DFT results

Calculations on the surface reaction AlH3(N(CH3)3)(ads) → AlH3(ads) + N(CH3)3(ads) on Al3Ta(110) with Al termination with harmonic transition-state theory on RPBE//rev-vdW-DF2 yield a log10 k_fwd (s⁻¹) at 200 °C of 8.5, a log10 k_fwd (s⁻¹) at 300 °C of 9.3, a log10 k_fwd (s⁻¹) at 400 °C of 9.9, a log10 of the reverse reaction rate per site in s⁻¹ at unit coverages and 300 °C of 7.2 and a log10 of the reaction probability per incident gas molecule at 300 °C of -2.2.
Calculations on Ti(NH2)Br2* + H* → Ti(NH2)Br* + HBr* on TiN(100) (N/Ti termination) with harmonic transition-state theory on optB88-vdW//rev-vdW-DF2 (remark: the same calculation in rev-vdW-DF2 missed its lab check on barriers; the saddle is only one stage's, and another may be higher; freeing the products takes more than this barrier; DFT didn't follow the whole path; a reactant or product has no intact minimum) yield a log10 of the forward rate constant in site⁻¹ s⁻¹ at 200 °C and unit coverages of -8.5, a log10 of the forward rate constant in site⁻¹ s⁻¹ at 300 °C and unit coverages of -4.8 and a log10 of the forward rate constant in site⁻¹ s⁻¹ at 400 °C and unit coverages of -2.1.
Calculations on the reaction CHC(O)CHCCHC* → CCHCCHCO* + CH* on Ru(0001) with harmonic transition-state theory on optB88-vdW//rev-vdW-DF2 (remark: the same calculation in rev-vdW-DF2 missed its lab check on barriers) yield a log10 k_fwd (s⁻¹) at 200 °C of 10.9, a log10 k_fwd (s⁻¹) at 300 °C of 11.4, a log10 k_fwd (s⁻¹) at 400 °C of 11.8 and a log10 of the reverse reaction rate per site in s⁻¹ at unit coverages and 300 °C of 3.7.
Calculations on the bond scission of adsorbed MoN(CO) that gives Mo(CO)* and N* on molybdenum (110) with harmonic transition-state theory on rev-vdW-DF2 (remark: this method missed its lab check on barriers) yield a log10 k_fwd (s⁻¹) at 200 °C of 6.5, a log10 k_fwd (s⁻¹) at 300 °C of 7.6, a log10 k_fwd (s⁻¹) at 400 °C of 8.4 and a log10 of the reverse reaction rate per site in s⁻¹ at unit coverages and 300 °C of 11.1.
With harmonic transition-state theory on optB88-vdW//rev-vdW-DF2, we obtain for the breakup of surface-bound SiHCl2 into surface-bound SiHCl and Cl fragments on (021)-oriented, Si-terminated C49 TiSi2 (crystal axes chosen so that a < c < b) (remark: the same calculation in rev-vdW-DF2 missed its lab check on barriers) a log10 k_fwd (s⁻¹) at 200 °C of 5.7, a log10 k_fwd (s⁻¹) at 300 °C of 6.9, a log10 k_fwd (s⁻¹) at 400 °C of 7.7 and a log10 of the reverse reaction rate per site in s⁻¹ at unit coverages and 300 °C of 3.3.
Calculations on RhCl(PF3)2* → RhCl(PF3)* + PF3* on Rh(111) precovered with 2.5 Cl atoms/nm² (lateral cell area: 1.57 nm²) with harmonic transition-state theory on rev-vdW-DF2 (remark: this method missed its lab check on clean surfaces' barriers; it may split as it lands; no saddle, as the path falls straight to the products; may be too fast, as any rise to the separated fragments isn't counted) yield a log10 k_fwd (s⁻¹) at 200 °C of 12.3, a log10 k_fwd (s⁻¹) at 300 °C of 12.3 and a log10 k_fwd (s⁻¹) at 400 °C of 12.3.
Calculations on the bond scission of adsorbed SiCl(CH3)3 that gives Si(CH3)3* and Cl* on iridium (111) with harmonic transition-state theory on r2SCAN+rVV10//rev-vdW-DF2 (remark: the same calculation in rev-vdW-DF2 missed its lab check on barriers) yield a log10 k_fwd (s⁻¹) at 200 °C of 3.2, a log10 k_fwd (s⁻¹) at 300 °C of 4.7, a log10 k_fwd (s⁻¹) at 400 °C of 5.8, a log10 of the reverse reaction rate per site in s⁻¹ at unit coverages and 300 °C of -2.2 and a log10 of the reaction probability per incident gas molecule at 300 °C of -4.4.
Calculations on SiCl3N(CH3)2(ads) → N(CH3)2(ads) + SiCl3(ads) on RhSi(011) with Si termination, MnP structure type, axes b < a < c with harmonic transition-state theory on RPBE//rev-vdW-DF2 (remark: further bonds break past the saddle; the reactant is unbound in this method, so this means little) yield a log10 k_fwd (s⁻¹) at 200 °C of 4.7, a log10 k_fwd (s⁻¹) at 300 °C of 6.0 and a log10 k_fwd (s⁻¹) at 400 °C of 7.0.
With harmonic transition-state theory on rev-vdW-DF2, we obtain for the reaction Co(CO)* → Co* + CO* on Co/Si-terminated CoSi2(110) (remark: this method missed its lab check on barriers) a log10 k_fwd (s⁻¹) at 200 °C of 6.8, a log10 k_fwd (s⁻¹) at 300 °C of 7.8, a log10 k_fwd (s⁻¹) at 400 °C of 8.6 and a log10 of the reverse reaction rate per site in s⁻¹ at unit coverages and 300 °C of 6.4.
With harmonic transition-state theory on r2SCAN+rVV10//rev-vdW-DF2, we obtain for the surface reaction CHNH2_ads → NH2_ads + CH_ads at the Al-terminated (001) surface of θ-CuAl2 (remark: the same calculation in rev-vdW-DF2 missed its lab check on barriers) a log10 k_fwd (s⁻¹) at 200 °C of 1.8, a log10 k_fwd (s⁻¹) at 300 °C of 4.0, a log10 k_fwd (s⁻¹) at 400 °C of 5.5 and a log10 of the reverse reaction rate per site in s⁻¹ at unit coverages and 300 °C of -5.6.
With harmonic transition-state theory on RPBE//rev-vdW-DF2, we obtain for the TiSi(210) surface reaction SiH2I2* → SiH2I* + I* (Si-terminated slab, cell edges b < c < a) (remark: it probably has a faster way to split; no saddle, as the path falls straight to the products) a log10 k_fwd (s⁻¹) at 200 °C of 12.3, a log10 k_fwd (s⁻¹) at 300 °C of 12.4, a log10 k_fwd (s⁻¹) at 400 °C of 12.5, a log10 of the reverse reaction rate per site in s⁻¹ at unit coverages and 300 °C of 9.6 and a log10 of the reaction probability per incident gas molecule at 300 °C of 0.0.
Calculations on Mo(NH2)F2* → Mo(HF)(NH)F* on the Mo/N-terminated β-Mo2N(001) surface with harmonic transition-state theory on r2SCAN+rVV10//rev-vdW-DF2 (remark: the same calculation in rev-vdW-DF2 missed its lab check on barriers) yield a log10 k_fwd (s⁻¹) at 200 °C of -3.7, a log10 k_fwd (s⁻¹) at 300 °C of -0.7, a log10 k_fwd (s⁻¹) at 400 °C of 1.4 and a log10(k_−1/s⁻¹), reverse step, T = 300 °C of 10.5.
With harmonic transition-state theory on r2SCAN+rVV10//rev-vdW-DF2, we obtain for Al(acac)I* → Al(acac)* + I* on the Al/Ir-terminated IrAl(110) surface (acac: acetylacetonate) (remark: the same calculation in rev-vdW-DF2 missed its lab check on barriers; DFT didn't follow the whole path) a log10 k_fwd (s⁻¹) at 200 °C of 12.2, a log10 k_fwd (s⁻¹) at 300 °C of 12.6, a log10 k_fwd (s⁻¹) at 400 °C of 12.9 and a log10 of the reverse reaction rate per site in s⁻¹ at unit coverages and 300 °C of 7.8.
Calculations on cleavage of hydrogen from surface-bound SiH2I, with SiHI and H both staying adsorbed, on tetragonal MoSi2(112) terminated by silicon with harmonic transition-state theory on RPBE//rev-vdW-DF2 yield a log10 k_fwd (s⁻¹) at 200 °C of 4.3, a log10 k_fwd (s⁻¹) at 300 °C of 5.8, a log10 k_fwd (s⁻¹) at 400 °C of 6.8 and a log10 of the reverse reaction rate per site in s⁻¹ at unit coverages and 300 °C of 3.8.
Calculations on the bond scission of adsorbed CH3F that gives CH3* and F* on copper (111) with harmonic transition-state theory on r2SCAN+rVV10//rev-vdW-DF2 (remark: the same calculation in rev-vdW-DF2 missed its lab check on barriers) yield a log10 k_fwd (s⁻¹) at 200 °C of 2.0, a log10 k_fwd (s⁻¹) at 300 °C of 4.0, a log10 k_fwd (s⁻¹) at 400 °C of 5.4, a log10 of the reverse reaction rate per site in s⁻¹ at unit coverages and 300 °C of -1.6 and a log10 of the reaction probability per incident gas molecule at 300 °C of -7.9.
With harmonic transition-state theory on r2SCAN+rVV10//rev-vdW-DF2, we obtain for the reaction Rh(C2H5)F* → RhF* + C2H5* on Al/Rh-terminated RhAl(110) (remark: the same calculation in rev-vdW-DF2 missed its lab check on barriers; further bonds break past the saddle) a log10 k_fwd (s⁻¹) at 200 °C of 3.1, a log10 k_fwd (s⁻¹) at 300 °C of 4.8, a log10 k_fwd (s⁻¹) at 400 °C of 6.0 and a log10 of the reverse reaction rate per site in s⁻¹ at unit coverages and 300 °C of 11.0.
Calculations on Al–Cl bond cleavage in Al(N(CH3)2)Cl* to give Al(N(CH3)2)* + Cl* on Al-terminated γ-TiAl(110) with harmonic transition-state theory on RPBE//rev-vdW-DF2 yield a log10 k_fwd (s⁻¹) at 200 °C of 3.9, a log10 k_fwd (s⁻¹) at 300 °C of 5.5, a log10 k_fwd (s⁻¹) at 400 °C of 6.5 and a log10 of the reverse reaction rate per site in s⁻¹ at unit coverages and 300 °C of 12.7.
Calculations on the bond scission of adsorbed NH2NH that gives NH2N* and H* on tungsten (110) with harmonic transition-state theory on optB88-vdW//rev-vdW-DF2 (remark: the same calculation in rev-vdW-DF2 missed its lab check on barriers) yield a log10 k_fwd (s⁻¹) at 200 °C of 3.3, a log10 k_fwd (s⁻¹) at 300 °C of 5.1, a log10 k_fwd (s⁻¹) at 400 °C of 6.4 and a log10 of the reverse reaction rate per site in s⁻¹ at unit coverages and 300 °C of -1.6.
Calculations on the reaction Al(CH3)ClF* → Al(CH3)Cl* + F* on Al-terminated RuAl(100) with harmonic transition-state theory on rev-vdW-DF2 (remark: this method missed its lab check on barriers) yield a log10 k_fwd (s⁻¹) at 200 °C of 2.9, a log10 k_fwd (s⁻¹) at 300 °C of 4.7, a log10 k_fwd (s⁻¹) at 400 °C of 6.0, a log10 of the reverse reaction rate per site in s⁻¹ at unit coverages and 300 °C of 10.2 and a log10 of the reaction probability per incident gas molecule at 300 °C of 0.0.
With harmonic transition-state theory on r2SCAN+rVV10//rev-vdW-DF2, we obtain for scission of surface-bound CHCHC into surface-bound CHC and CH on Co(0001) (remark: the same calculation in rev-vdW-DF2 missed its lab check on barriers; the barrier may be too low, as DFT didn't follow the whole path) a log10 k_fwd (s⁻¹) at 200 °C of 3.8, a log10 k_fwd (s⁻¹) at 300 °C of 5.4, a log10 k_fwd (s⁻¹) at 400 °C of 6.6 and a log10 of the reverse reaction rate per site in s⁻¹ at unit coverages and 300 °C of 4.5.
With harmonic transition-state theory on r2SCAN+rVV10//rev-vdW-DF2, we obtain for the loss of the N(CH3)2 ligand from Al(N(CH3)2)(C2H5)* to form Al(C2H5)* and N(CH3)2* on the Al-terminated (110) surface of Al3Ti (remark: the same calculation in rev-vdW-DF2 missed its lab check on barriers) a log10 k_fwd (s⁻¹) at 200 °C of 4.7, a log10 k_fwd (s⁻¹) at 300 °C of 6.3, a log10 k_fwd (s⁻¹) at 400 °C of 7.4 and a log10 of the reverse reaction rate per site in s⁻¹ at unit coverages and 300 °C of 7.8.
With harmonic transition-state theory on r2SCAN+rVV10//rev-vdW-DF2, we obtain for scission of surface-bound CH3N(C)CH2C(CH)O into surface-bound CH3N(C)CH2CO and CH on Ni(111) (remark: the same calculation in rev-vdW-DF2 missed its lab check on barriers) a log10 k_fwd (s⁻¹) at 200 °C of 5.3, a log10 k_fwd (s⁻¹) at 300 °C of 6.8, a log10 k_fwd (s⁻¹) at 400 °C of 7.8 and a log10 of the reverse reaction rate per site in s⁻¹ at unit coverages and 300 °C of 7.6.
Calculations on the reaction Ni(CH3CH(CH3)NC(CH3)NC(CH3)CH3)(iPr-amd)* → Ni(iPr-amd)* + CH3CH(CH3)NC(CH3)NC(CH3)CH3* on Al/Ni-terminated NiAl(110) (iPr-amd: N,N'-diisopropylacetamidinate) with harmonic transition-state theory on r2SCAN+rVV10//rev-vdW-DF2 (remark: the same calculation in rev-vdW-DF2 missed its lab check on barriers) yield a log10 k_fwd (s⁻¹) at 200 °C of 3.5, a log10 k_fwd (s⁻¹) at 300 °C of 5.5, a log10 k_fwd (s⁻¹) at 400 °C of 6.8 and a log10 of the reverse reaction rate per site in s⁻¹ at unit coverages and 300 °C of 1.7.